aqueous cleavage of the Si-O bond of Si(CH3)2-O in the ring Si(CH3)2O(SiH2O)2 (a cluster model of a low-k organosilicate) by water, microsolvated by 3 additional waters, in pure water, associative channel, not the lowest located
functional: ωB97M-V/SMD//B3LYP-D4
remark: this method missed its lab check
overall free-energy barrier ΔG‡ (25 °C, largest climb from the reactants or any earlier minimum): 132.5 kJ/mol

aqueous cleavage of the Si-O bond of Si(C3H7)(OH)2-OSiH3 (a cluster model of a low-k film or a silane's monolayer) by water, microsolvated by 3 additional waters, in pure water, associative channel, not the lowest located
functional: LC-ωPBE-D3(BJ)/SMD//B3LYP-D4
remark: this method missed its lab check
overall free-energy barrier ΔG‡ (25 °C, largest climb from the reactants or any earlier minimum): 114.4 kJ/mol

the aqueous cleavage of the Si-O bond of Si(CH=CH2)(OH)2-OSiH3 (a cluster model of a low-k film or a silane's monolayer) by acid hydrolysis with H3O⁺, 3 further explicit waters, etchant at 1 mol/L, associative path
functional: PBE0-D3(BJ)/SMD//B3LYP-D4
remark: this method missed its lab check; a structure keeps a stray imaginary mode; probably too high, as the hydronium must stay beside the bond
overall free-energy barrier ΔG‡ (25 °C, largest climb from the reactants or any earlier minimum): 87.2 kJ/mol
base-10 logarithm of the per-bond Eyring rate in s⁻¹ at 25 °C and an etchant concentration of 1 mol L⁻¹: -2.5

splitting of the silicon model compound SiH(SiH3)2-SiH3 at the Si-Si bond by the OH⁻ anion in water, microsolvated by 3 extra waters, 1 mol/L etchant, associative route
functional: DLPNO-CCSD(T)/CBS//B3LYP-D4 plus ωB97M-V/SMD solvation
remark: this method missed its lab check
overall free-energy barrier ΔG‡ (25 °C, largest climb from the reactants or any earlier minimum): 71.8 kJ/mol
base-10 logarithm of the per-bond Eyring rate in s⁻¹ at 25 °C and an etchant concentration of 1 mol L⁻¹: 0.2

reaction of H3O⁺(aq) with the SiO2 model cluster Si(OH)2F-OSiH3 that hydrolyzes the Si–O bond, microsolvated by 4 extra waters, 1 mol/L etchant, associative route
functional: PBE0-D3(BJ)/SMD//B3LYP-D4
remark: this method missed its lab check; probably too high, as the hydronium must stay beside the bond
overall free-energy barrier ΔG‡ (25 °C, largest climb from the reactants or any earlier minimum): 68.7 kJ/mol
base-10 logarithm of the per-bond Eyring rate in s⁻¹ at 25 °C and an etchant concentration of 1 mol L⁻¹: 0.8

Si–O bond scission by water in the low-k SiOCH cluster model Si(OSiH3)(CH3)2–OSiH3 under aqueous conditions, microsolvated by 3 additional waters, in pure water, associative channel, not the lowest located
functional: LC-ωPBE-D3(BJ)/SMD//B3LYP-D4
remark: this method missed its lab check
overall free-energy barrier ΔG‡ (25 °C, largest climb from the reactants or any earlier minimum): 131.1 kJ/mol

the aqueous oxidation of the Si-Si bond of Si(SiH3)(CH3)(OH)-SiH3 (a cluster model of silicon with carbon) by peracetic acid, 3 further explicit waters, etchant at 1 mol/L, an alternative to the lowest path found, multistep oxidation
functional: LC-ωPBE-D3(BJ)/SMD//B3LYP-D4
remark: this method missed its lab check
overall free-energy barrier ΔG‡ (25 °C, largest climb from the reactants or any earlier minimum): 113.4 kJ/mol

Si-O bond breaking by HF2⁻(aq) in SiO2 modeled as a SiF3-OSi(OH)3 cluster, microsolvated by 3 extra waters, 1 mol/L etchant, associative route
functional: r2SCAN-D4/SMD//B3LYP-D4
remark: this method missed its lab check
overall free-energy barrier ΔG‡ (25 °C, largest climb from the reactants or any earlier minimum): 28.2 kJ/mol
base-10 logarithm of the per-bond Eyring rate in s⁻¹ at 25 °C and an etchant concentration of 1 mol L⁻¹: 7.9

aqueous cleavage of the Ge-O bond of Ge(GeH3)3-OH (a cluster model of germanium) by HF2⁻, microsolvated by 3 extra waters, 1 mol/L etchant, associative route
functional: LC-ωPBE-D3(BJ)/SMD//B3LYP-D4
remark: this method missed its lab check
overall free-energy barrier ΔG‡ (25 °C, largest climb from the reactants or any earlier minimum): 56.7 kJ/mol
base-10 logarithm of the per-bond Eyring rate in s⁻¹ at 25 °C and an etchant concentration of 1 mol L⁻¹: 2.9

the aqueous cleavage of the Si-O bond of Si(OH)2F-OSi(OH)3 (a cluster model of SiO2) by water (helped by ethylenediamine), 3 further explicit waters, etchant at 1 mol/L, an alternative to the lowest path found, associative path
functional: ωB97M-V/SMD//B3LYP-D4
remark: this method missed its lab check
overall free-energy barrier ΔG‡ (25 °C, largest climb from the reactants or any earlier minimum): 37.4 kJ/mol

NH3-facilitated reaction of water with Si(SiH3)(OH)2-SiH3 (a silicon cluster model) that breaks the Si–Si bond in aqueous solution, microsolvated by 3 extra waters, 1 mol/L etchant, associative route
functional: PBE0-D3(BJ)/SMD//B3LYP-D4
remark: this method missed its lab check
overall free-energy barrier ΔG‡ (25 °C, largest climb from the reactants or any earlier minimum): 48.3 kJ/mol
base-10 logarithm of the per-bond Eyring rate in s⁻¹ at 25 °C and an etchant concentration of 1 mol L⁻¹: 4.3

HF-induced gallium–nitrogen bond cleavage in [Ga(OH)3–NH2]⁻(aq) (a molecular model of GaN under basic conditions), 3 additional explicit water molecules, 1 M etchant, pathway in which the metal first binds the incoming group
functional: r2SCAN-D4/SMD//B3LYP-D4
remark: this method missed its lab check; the metal has fewer neighbors than in many solids, so may react far more easily than its film; the metal may hold too few waters; ωB97M-V's barriers on metals are below measured ones
overall free-energy barrier ΔG‡ (25 °C, largest climb from the reactants or any earlier minimum): 22.2 kJ/mol
base-10 logarithm of the per-bond Eyring rate in s⁻¹ at 25 °C and an etchant concentration of 1 mol L⁻¹: 8.9

the aqueous cleavage of the Si-N bond of Si(CH3)(NH2)2-NHSiH3 (a cluster model of SiCN) by HF2⁻, 3 further explicit waters, etchant at 1 mol/L, associative path
functional: r2SCAN-D4/SMD//B3LYP-D4
remark: this method missed its lab check; probably overstates the barrier, as another protonated group would leave first; ωB97M-V's Si-N barriers are far below those from measured etch rates
overall free-energy barrier ΔG‡ (25 °C, largest climb from the reactants or any earlier minimum): 70.3 kJ/mol
base-10 logarithm of the per-bond Eyring rate in s⁻¹ at 25 °C and an etchant concentration of 1 mol L⁻¹: 0.5

the aqueous cleavage of the Si-Si bond of SiH2(OH)-SiF3 (a cluster model of silicon) by OH⁻, 3 further explicit waters, etchant at 1 mol/L, associative path
functional: r2SCAN-D4/SMD//B3LYP-D4
remark: this method missed its lab check
overall free-energy barrier ΔG‡ (25 °C, largest climb from the reactants or any earlier minimum): 46.1 kJ/mol
base-10 logarithm of the per-bond Eyring rate in s⁻¹ at 25 °C and an etchant concentration of 1 mol L⁻¹: 4.7

Al-O bond breaking by HF2⁻(aq) in Al2O3 modeled as an Al(OH)F(H2O)-OAl(OH)2(H2O) cluster, 3 additional explicit water molecules, 1 M etchant, pathway in which the metal first binds the incoming group
functional: ωB97M-V/SMD//B3LYP-D4
remark: this method missed its lab check; the metal has fewer neighbors than in many solids, so may react far more easily than its film; the metal may hold too few waters; ωB97M-V's barriers on metals are below measured ones; forms with a further bridge, which can be much lower, were left out
overall free-energy barrier ΔG‡ (25 °C, largest climb from the reactants or any earlier minimum): 40.6 kJ/mol
base-10 logarithm of the per-bond Eyring rate in s⁻¹ at 25 °C and an etchant concentration of 1 mol L⁻¹: 5.7

reaction of SiF3–OSi(OH)F2 (model compound for SiO2) with HF and the H3O⁺ ion that cleaves the Si–O linkage in water, 1 M pre-complexed etchant, +3 explicit H2O, associative route
functional: PBE0-D3(BJ)/SMD//B3LYP-D4
remark: this method missed its lab check
overall free-energy barrier ΔG‡ (25 °C, largest climb from the reactants or any earlier minimum): 43.0 kJ/mol
log10(k_Eyring/s⁻¹) per bond at 25 °C with 1 mol/L pre-associated etchant: 5.3